Computed values

Within r2SCAN+D4, SmThPo6 (Amm2) is found to have a shear modulus of 18 GPa and a Young's modulus of 47 GPa.
Li2PbSiO4 (I-42m) was studied in DFT-r2SCAN, where its shear modulus equals 22 GPa and its Young's modulus equals 60 GPa.
Within DFT-r2SCAN, TaWMo (Fmm2) is found to have a shear modulus of 106 GPa and a Young's modulus of 280 GPa.
ZrNi3As2 (C2/m) was studied in r2SCAN+rVV10, where its shear modulus equals 62 GPa and its Young's modulus equals 167 GPa.
Sr2Ir3O8 (C2/m) was studied in DFT-r2SCAN, where its shear modulus equals 41 GPa and its Young's modulus equals 111 GPa.
Within r2SCAN+rVV10, TiTe5 (Cmcm) is found to have a shear modulus of 11 GPa and a Young's modulus of 30 GPa.
antiperovskite Sc3InB (Pm-3m) was studied in DFT-r2SCAN, where its shear modulus equals 61 GPa and its Young's modulus equals 147 GPa.
Within DFT-r2SCAN, FeCo5 (Cmmm) is found to have a shear modulus of 109 GPa and a Young's modulus of 277 GPa.